Computed values

intermediate in the aqueous cleavage of the Si-Si bond of SiF-Si under the dimer of a nine-atom cage cut from Si(100) and capped with H (a cluster model of silicon) by water, 3 further explicit waters, in pure water, direct path with no adduct; at this point: with the bond broken and a new group on the center
functional: ωB97M-V/SMD//B3LYP-D4
IAO charge on the central Si atom: 1.15 e
IAO partial charge of the leaving silicon atom: -0.29 e
Wiberg bond index (WBI) for the new Si-O bond: 0.73

adsorbed tungsten cluster of 6 atoms on clean TaC(100), most stable structure that is 3D or stands on the surface
functional: r2SCAN+rVV10
closest W···W contact within the cluster: 2.47 Å
shortest distance to a surface C atom: 2.01 Å
cluster charge by Bader (QTAIM) partitioning: 0.71 e
ms of the cluster (Hirshfeld, net): 0.4 Bohr magnetons
cluster adhesion energy referenced to the unrelaxed gas-phase cluster in its supported shape (positive means bound): 18.64 eV

interstitial O in amorphous In-Ga-Zn oxide (In:Ga:Zn = 1:3:6), at a site where it rests at charge 0 as a peroxide ion, with O bonded to Zn at 1.96 Å, Zn at 1.98 Å, and O bonded to Zn at 2.01 Å, Zn at 2.07 Å, Fermi level at the conduction band minimum, against ½O2
functional: HSE06 (relaxed in HSE06)
remark: a learned potential made the glass; not checked against measurements, and a related check on crystals missed; one site in one model; includes a lasting rearrangement of the glass
charged-state formation energy (q = 0): 0.83 eV

dissociation of adsorbed CH₃CH₂O into adsorbed CH₃CHO and H on W(110)
functional: rev-vdW-DF2
remark: not checked against measurements
energy of reaction with all species adsorbed separately: -0.30 eV

gaseous In(iPr)2, name: diisopropylindium
functional: binary-encounter-Bethe (BEB) theory on Hartree-Fock orbitals with an ωB97M-V threshold
remark: not checked against measurements
electron-impact total ionization cross section (TICS) at 50 eV: 20.1 Å²
electron-impact total ionization cross section (TICS) at 70 eV: 21.1 Å²
electron-impact total ionization cross section (TICS) at 100 eV: 20.4 Å²
electron-impact total ionization cross section (TICS) at 200 eV: 16.2 Å²
electron-impact total ionization cross section (TICS) at 500 eV: 9.57 Å²
electron-impact total ionization cross section (TICS) at 1000 eV: 5.83 Å²

the reaction OOH* → O2* + H* on Cu(111)
functional: r2SCAN+rVV10//rev-vdW-DF2
remark: the same calculation in rev-vdW-DF2 missed its lab check
transition-state energy relative to the adsorbed reactant: 1.31 eV

aqueous [Co(C2H3N)(H2O)5]²⁺, octahedral, quartet, ligand bound by 1 N; ligand, in any protonation state: acetonitrile
functional: B3LYP-D4/C-PCM with no outer waters
r(O–H) for the most positive H: 0.971 Å
vibrational ZPE: 444.3 kJ mol⁻¹
number of atoms directly bonded to the cobalt atom: 6

gas-phase dissociative ionization e⁻ + Hf(NMe2)3(OiPr) → Hf(NMe2)3 + OiPr⁺ (rearranged) + 2 e⁻
functional: r2SCAN-D4//ωB97X-D3(BJ)
remark: not checked against measurements
thermochemical threshold at 0 K: 10.83 eV